First-principles data

We ran r²SCAN on a Ru-for-Ga substitution (Ru_{Ga}) in zinc-blende AsGa [F-43m, No. 216] (in its lowest form at each charge) and found that its relaxation volume of the defect with charge 0 is -3.0 Å3, its min. slope of formation energy vs. (001) biaxial tensile strain across orientational variants of the defect, charge 0 is -19 meV/%, its maximum dE_f/dε over defect orientations for biaxial tensile strain in the (001) plane, charge state 0 is 32 meV/%, its minimum ∂E_form/∂ε over orientations, uniaxial tension along [110] with lateral relaxation, charge state 0 is -42 meV/% and its strain derivative of the defect formation energy for uniaxial stress along [110] (tensile strain positive), charge state 0, maximum over defect orientations is 24 meV/%.
We ran ωB97M-V/SMD//B3LYP-D4 on the first transition state in the aqueous cleavage of the Si-O bond of Si(NH2)(OH)2-OSiH3 (a cluster model of silicon oxynitride) by HF2⁻ with NH4⁺ (3 further explicit waters, etchant at 1 mol/L, its parts already together, associative path; at this point: Si-F forms) and found that its Wiberg index of the scissile Si–O bond to the leaving group is 0.74, its IAO charge on the central Si atom is 1.91 e, its IAO charge on the leaving O is -1.01 e and its Wiberg index of the developing Si···F bond is 0.13.
When the gas-phase protolysis IrCl(CO)3 + CH3CH(CH3)OH → Ir(CH3CH(CH3)O)(CO)3 + HCl is calculated with PBE0-D3(BJ)//ωB97X-D3(BJ) (remark: the same calculation in ωB97M-V missed its lab check on transition metals' reaction enthalpies), the enthalpy of reaction at 298 K is 88.7 kJ/mol.
When reacted WCl6 (split into Cl4W (on Co) and 2 × Cl (on Co)) on clean Co(0001) (coverage 1.19 per nm²) is calculated with r2SCAN on r2SCAN+rVV10 geometries (remark: other products may be lower), the post-adsorption work function φ is 4.93 eV.
We ran PBEsol on r2SCAN geometries on N on C's site (2.1 Å into the electrode from the electrode's outer plane; nearest its centre are N at 0.0 Å, Ti at 2.0 Å and Ti at 2.0 Å) in a stack of Ti3AlC–monoclinic HfO2–Ti3AlC junction with all three layers (001)-oriented (remark: atoms' shifts narrowly missed their lab check; one small model of the interface; the stack's own moments are left out) and found that its defect-induced initial-state C 1s core-level shift for one atom 4.0 Å from the defect center is 0.01 eV and its defect-induced initial-state C 1s core-level shift for one atom 4.1 Å from the defect center is 0.02 eV.
When a Ga atom (bonded to 5 O; to 4 O without the defect; 3.27 Å from the defect) at interstitial H (charge -1; as H on metal; nearest metals Ga at 1.6 Å, Ga at 1.6 Å, Ga at 2.5 Å, Ga at 3.1 Å and Ga at 3.3 Å) in amorphous In-Ga-Zn-O (In:Ga:Zn = 1:4:1) is calculated with HSE06 on r2SCAN geometries (remark: such values missed their lab check; a learned potential made the glass; usually not the lowest form at this charge; includes a lasting rearrangement of the glass), the ⁷¹Ga quadrupolar coupling constant C_Q is 15.1 MHz.
We ran r2SCAN+rVV10 on single Sn atom on freestanding 1H-MoTe2 monolayer with one Te vacancy in the top Te layer (remark: not checked against measurements; assumes that the spin changes freely) and found that its top-to-bottom penetration barrier (E_b) from the as-landed adsorbed state is 4.43 eV and its permeation barrier through the sheet from the lower side, relative to the adsorption site where the atom lands is 1.97 eV.
When an iridium adatom on nickel (100) is calculated with RPBE, the adatom–Ni bond length (shortest) at the most stable site is 2.39 Å, the vertical distance above the outermost atom of the clean surface, at the minimum-energy site is 1.61 Å, the QTAIM (Bader) charge at the minimum-energy site is -0.38 e and the abs(μ_spin) on the adatom (Hirshfeld, lowest site) is 1.43 μ_B.
We ran ωB97M-V/SMD//B3LYP-D4 on the second intermediate in the aqueous cleavage of the Si-O bond of Si(NH2)3-OSiH3 (a cluster model of silicon oxynitride) by HO2⁻ (keeping its O-O bond) (3 further explicit waters, etchant at 1 mol/L, associative path; at this point: adduct) and found that its Wiberg index of the scissile Si–O bond to the leaving group is 0.55, its IAO charge on the central Si atom is 1.75 e and its IAO charge on the leaving O is -1.04 e.
We ran RPBE on Ta diffusion along the coincidence interface of Mo(001) with TiN(001) (matched at 8:9 surface cells, rotated by 45°, TiN strained by -0.7% and -0.7%) (remark: the same calculation in r2SCAN missed its lab check; an idealized interface) and found that its activation enthalpy of diffusion in the [010] direction, including any defect formation enthalpy is 2.58 eV and its activation enthalpy of diffusion in the [-100] direction, including any defect formation enthalpy is 2.58 eV.
We ran rev-vdW-DF2//r2SCAN+rVV10 on the reaction O-H* + Zr(NMe2)4 → O-Zr(NMe2)3* + HNMe2 (first ligand exchange) on OH-covered a-SiO2 with 4.1 OH sites per nm² (1.45 nm² cell) (remark: r2SCAN+rVV10 missed its lab check on barriers; a higher saddle may lie on the way; a lower path may exist; one patch of a glass that a learned potential made; other bonds change too; the saddle covers only a later part of the step) and found that its forward barrier relative to the initial state of the path is 0.29 eV, its saddle-point energy relative to the reactant asymptote is -2.11 eV and its overall ΔE‡ including the desorption step (greatest rise from any state to any that follows it) is 0.89 eV.
When V_O near the Al2O3/GaAs(001) interface (As-terminated GaAs) (2.5 Å into the amorphous Al2O3 from interface 1, the upper As-terminated (001) face of GaAs against Al2O3, at a site bonded to 3 Al, Fermi level at the VBM of GaAs, against O2 molecules) is calculated with HISS (remark: one site in one model; a lower structure may be missing; not checked against measurements), the formation energy (q = +2) is 7.67 eV.
We ran rev-vdW-DF2//r2SCAN+rVV10 on the etch step (*C)2(*CH)CH + Cl(g) → (*C)2(*CH)C• + HCl(g) (Cl• taking H) on C(100)-(2×1):H diamond, singly H-terminated dimer atoms (1.01 nm² cell) (remark: not checked against measurements; the gas has taken charge in one state, which semilocal DFT tends to put too low; without the halogen atom's spin-orbit coupling) and found that its adsorption energy of the reactant in the initial state, negative when bound is -1.04 eV.
We ran PBEsol ΔSCF on r2SCAN+rVV10 geometries on a C atom (in C3H8N; bonded to 3 H and C) of the adsorbed product of the step Zr(NEtMe)4 → Zr(NEtMe)3* + NEtMe* on bare, unpassivated (100) TiN (coverage 0.86 per nm²) (remark: its lab check passed, but had no case like this; the product may have lower forms; the hole is probably overscreened in this small cell) and found that its C 1s binding energy (referenced to the Fermi level, calibrated to one measured line) is 285.72 eV.
When the hydrolysis of the Si–O bond of SiH3-OH in aqueous solution (3 further explicit waters, in pure water, associative path) is calculated with ωB97M-V/SMD//B3LYP-D4 (remark: this method missed its lab check; in ωB97M-V/SMD it lies below a neighboring minimum, so is no barrier from that side), the Gibbs activation energy ΔG‡ of TS1 measured from the separate reactants (2 H transfers with formation of the Si-O bond, 25 °C) is 93.5 kJ/mol and the Gibbs free energy of TS2 (Si–O bond cleavage with 2 H transfers) relative to the separated reactants at 25 °C is 92.9 kJ/mol.
When a C atom (bonded to 2 C and O, and to O of the surface) of intact adsorbed acetylacetone (enol) on clean a-Al2O3 slab (coverage 0.90 per nm²) is calculated with r2SCAN ΔSCF on r2SCAN+rVV10 geometries (remark: one small patch, and a learned potential made the glass; at best metastable, as a reacted form is lower), the binding energy E_b of the carbon 1s level with respect to the vacuum level of the surface without adsorbates (calibrated to one measured line) is 294.20 eV.
When ZnS [P63mc] (wurtzite structure, in shear on (0001) along [1-100], other stresses relaxed) is calculated with RPBE, the shear stress based on instantaneous area at a shear strain γ of 33.2% is 5.25 GPa.
When a Bi-for-Ti substitution (Bi_{Ti}) in anatase O2Ti (charge 0, spin 1/2, about D2d symmetry, nucleus: O with 2 Ti at 1.97 to 1.99 Å and 1 Bi at 2.18 Å, 2.18 Å from the atom with the most spin, mean of 2 alike) is calculated with HSE (remark: this charge is never the stable one), the ¹⁷O A-tensor eigenvalue of smallest magnitude is -6.37 MHz, the oxygen-17 hyperfine interaction tensor eigenvalue with the middle absolute value is -6.48 MHz, the ¹⁷O A-tensor eigenvalue of largest magnitude is -63.0 MHz and the core-polarization contribution to the ¹⁷O isotropic hyperfine coupling constant is 15.9 MHz.
When interstitially incorporated Zn in amorphous La2O3 (charge +2, mean over cells) is calculated with DD-PBE0 on r2SCAN geometries (remark: not checked against measurements; a learned potential made the glass), the energy barrier to migrate 10 Å from the most stable site is 2.18 eV.
When He migration by the interstitial mechanism in TaC [Fm-3m] is calculated with r2SCAN + harmonic transition-state theory (remark: not checked against measurements; the barrier differs much at the rougher settings that chose the path; most of the impurity would be trapped at vacancies, so a measured diffusivity would be lower), the log10 of the diffusion coefficient in m²/s at 100 °C is -15.1, the log10 of the diffusion coefficient in m²/s at 400 °C is -11.1, the log10 of the diffusion coefficient in m²/s at 800 °C is -9.2, the apparent activation energy of the diffusion coefficient at 400 °C is 0.67 eV and the log10 D_0 (D_0 in m²/s, T = 400 °C) is -6.1.
When a 5-atom Mo cluster on bare GaN(10-10) (lowest form found, unreacted with the surface) is calculated with rev-vdW-DF2 (remark: the same calculation in r2SCAN+rVV10 missed its lab check; the intact adatom is only metastable), the energy gain per atom on clustering of isolated adatoms (positive if clustering is favourable) is 1.50 eV.
When the dissociation of adsorbed Ir(cod)(Cp) into adsorbed Ir(cyclo[CCHCHCHCH])(cod) and adsorbed H on Ir(211) (cod: 1,5-cyclooctadiene) is calculated with harmonic transition-state theory on rev-vdW-DF2 (remark: this method missed its lab check on barriers; an adsorbate's ring lies on the surface, and has nearly left its metal; the barrier may be far too high, as the path may not begin at the reactant's lowest pose; DFT didn't follow the whole path), the log10 k_fwd (s⁻¹) at 200 °C is 1.7, the log10 k_fwd (s⁻¹) at 300 °C is 3.6, the log10 k_fwd (s⁻¹) at 400 °C is 4.9 and the base-10 logarithm of the per-site reverse rate constant in s⁻¹ at 300 °C and unit coverages is -11.0.
When the reaction S-S + HCl → S-Cl + H-S of one molecule with one S-S bond in amorphous GeS2 network (at one 2.05 Å bond picked for a low transition state, with the attacked S bonded to 1 S and 1 Ge, and the leaving S to 1 S and 1 Ge at an angle of 100° to the bond) is calculated with rev-vdW-DF2 on r2SCAN+rVV10 geometries (remark: barely checked against measurements; a learned potential made the glass; probably about 0.2 eV too low, to judge by coupled cluster on molecules; the highest of 2 saddles; the attacked bond doesn't fully break), the saddle-point energy (isolated molecule + pristine glass taken as zero) is 1.17 eV and the E_TS − E(lowest state of the molecule beside the bond) is 1.31 eV.
When the reaction CuH* → Cu* + H* on Al/Cu-terminated θ-CuAl2(101) is calculated with rev-vdW-DF2 (remark: this method puts whole depositions too far uphill), the reaction energy relative to isolated adsorbed species, without coadsorbate interactions is -0.14 eV.